Calculated properties

| Formula | Symmetry | System | Theory | Remark | Density of states within about 0.4 eV of the Fermi energy [states/eV per atom] |
|---|---|---|---|---|---|
| MoWV2Te8 | Pmm2 | -0.75% biaxial strain in the (010) plane | rev-vdW-DF2 | doubtful | 0.549 |